C<sub>6</sub>H<sub>10</sub>N<sub>2</sub>O<sub>4</sub> (space group Ibam) / r2SCAN+rVV10 / shortest H–N bond length: 1.03 Å / shortest C–H bond length: 1.08 Å / shortest C–O bond length: 1.26 Å
PbInPuBr<sub>6</sub> (space group P-31c) / r2SCAN+U / shortest Pu–Br bond length: 2.89 Å / shortest Pb–Br bond length: 3.04 Å / shortest In–Br bond length: 3.31 Å
Cs<sub>3</sub>CaCu<sub>2</sub>F<sub>9</sub> (space group P-3m1) / r²SCAN / shortest Cu–F bond length: 2.06 Å / shortest Ca–F bond length: 2.28 Å / shortest Cs–F bond length: 3.01 Å
Ca2MgTeO6 (space group C2/m) / r²SCAN / shortest Te–O bond length: 1.92 Å / shortest Mg–O bond length: 2.05 Å / shortest Ca–O bond length: 2.32 Å
Pd<sub>6</sub>SiBi<sub>2</sub> (space group Immm) / r²SCAN / shortest Pd–Si bond length: 2.39 Å / shortest Pd–Bi bond length: 2.75 Å
MoNi<sub>5</sub>Rh<sub>6</sub> (space group Cmmm) / r²SCAN / shortest Ni–Rh bond length: 2.57 Å / shortest Mo–Rh bond length: 2.61 Å
Na<sub>3</sub>LaHo<sub>2</sub>Se<sub>6</sub> (space group C2/m) / r2SCAN+rVV10 / shortest Ho–Se bond length: 2.86 Å / shortest Na–Se bond length: 2.94 Å / shortest La–Se bond length: 2.98 Å
La2GaBi4 (space group P-4m2) / r2SCAN+rVV10 / shortest Ga–Bi bond length: 2.82 Å / nearest-neighbour Bi–Bi distance: 3.27 Å / shortest La–Bi bond length: 3.38 Å
HfRhPt<sub>6</sub> (space group P4/mmm) / r²SCAN / nearest-neighbour Pt–Pt distance: 2.78 Å / shortest Hf–Pt bond length: 2.80 Å / shortest Rh–Pt bond length: 2.80 Å
C<sub>6</sub>H<sub>3</sub>ClF<sub>3</sub>NO (space group P2<sub>1</sub>/c) / r2SCAN+rVV10 / shortest H–N bond length: 1.03 Å / shortest C–H bond length: 1.08 Å / shortest C–O bond length: 1.24 Å / shortest C–F bond length: 1.35 Å / nearest-neighbour C–C distance: 1.36 Å / shortest C–Cl bond length: 1.72 Å
Na<sub>2</sub>MgUS<sub>4</sub> (space group P2/m) / r²SCAN / shortest Mg–S bond length: 2.65 Å / shortest U–S bond length: 2.66 Å / shortest Na–S bond length: 2.88 Å
ZrRh<sub>3</sub>Ge<sub>2</sub> (space group P6<sub>3</sub>/mmc) / r²SCAN / shortest Rh–Ge bond length: 2.49 Å / shortest Zr–Rh bond length: 2.86 Å
Ac3Cu2RuO9 (space group C2/m) / r²SCAN / shortest Ru–O bond length: 1.94 Å / shortest Cu–O bond length: 1.95 Å / shortest Ac–O bond length: 2.67 Å
KHgAuSe2 (space group P2/c) / r2SCAN+rVV10 / shortest Au–Se bond length: 2.42 Å / shortest Hg–Se bond length: 2.69 Å / shortest K–Se bond length: 3.29 Å
Fr<sub>2</sub>NaI (space group P4/mmm) / r2SCAN+rVV10 / shortest Fr–I bond length: 4.02 Å / shortest Fr–Na bond length: 4.56 Å
Ca3Pd6Sn5 (space group Pmmn) / r²SCAN / shortest Pd–Sn bond length: 2.63 Å / nearest-neighbour Pd–Pd distance: 2.85 Å / shortest Ca–Pd bond length: 3.07 Å
Pb (space group Im-3m) / r²SCAN / nearest-neighbour Pb–Pb distance: 3.43 Å
K<sub>2</sub>LiAsO<sub>4</sub> (space group C2/m) / r²SCAN / shortest As–O bond length: 1.69 Å / shortest Li–O bond length: 1.92 Å / shortest K–O bond length: 2.64 Å
Ba7Nb4MoO20 (space group P3m1) / r²SCAN / shortest Mo–O bond length: 1.77 Å / shortest Nb–O bond length: 1.84 Å / shortest Ba–O bond length: 2.63 Å
Li<sub>3</sub>BrCl<sub>2</sub> (space group Fdd2) / r²SCAN / shortest Li–Cl bond length: 2.36 Å / shortest Li–Br bond length: 2.51 Å
Ni<sub>4</sub>AgIn (space group F-43m) / r²SCAN / nearest-neighbour Ni–Ni distance: 2.40 Å / shortest Ni–Ag bond length: 2.82 Å / shortest Ni–In bond length: 2.82 Å
PmInSnBr<sub>6</sub> (space group P-31c) / r2SCAN+rVV10 / shortest Pm–Br bond length: 2.88 Å / shortest Sn–Br bond length: 2.96 Å / shortest In–Br bond length: 3.24 Å
YPt<sub>4</sub>In<sub>4</sub> (space group P6<sub>3</sub>/mmc) / r²SCAN / shortest Pt–In bond length: 2.73 Å / shortest Y–Pt bond length: 2.99 Å
LuRuB2 (space group Pnma) / r²SCAN / nearest-neighbour B–B distance: 1.75 Å / shortest Ru–B bond length: 2.22 Å / shortest Lu–B bond length: 2.56 Å
La<sub>2</sub>AgSn<sub>2</sub> (space group C2/m) / r²SCAN / shortest Ag–Sn bond length: 2.79 Å / shortest La–Sn bond length: 3.33 Å
NiCo3Se8 (space group C2/m) / r2SCAN+rVV10 / shortest Co–Se bond length: 2.35 Å / shortest Ni–Se bond length: 2.37 Å
Ba2Ge5N8 (space group Pmn21) / r²SCAN / shortest Ge–N bond length: 1.78 Å / shortest Ba–N bond length: 2.65 Å
RbSrMnO<sub>4</sub> (space group P2<sub>1</sub>2<sub>1</sub>2<sub>1</sub>) / r2SCAN+U / shortest Mn–O bond length: 1.68 Å / shortest Sr–O bond length: 2.56 Å / shortest Rb–O bond length: 2.73 Å
Cd<sub>2</sub>PdF<sub>8</sub> (space group C2/m) / r²SCAN / shortest Pd–F bond length: 1.91 Å / shortest Cd–F bond length: 2.23 Å
C9H19Br2N3O5Pt (space group P-1) / r2SCAN+rVV10 / shortest N–H bond length: 1.02 Å / shortest H–C bond length: 1.09 Å / shortest C–O bond length: 1.23 Å / shortest N–C bond length: 1.33 Å / nearest-neighbour C–C distance: 1.52 Å / shortest Pt–O bond length: 2.01 Å
Nb<sub>4</sub>Au (space group Fmmm) / r²SCAN / nearest-neighbour Au–Au distance: 2.80 Å / nearest-neighbour Nb–Nb distance: 2.80 Å
BiMgS<sub>2</sub>Br (space group C2/m) / r²SCAN / shortest Mg–S bond length: 2.55 Å / shortest Bi–S bond length: 2.59 Å / shortest Mg–Br bond length: 2.68 Å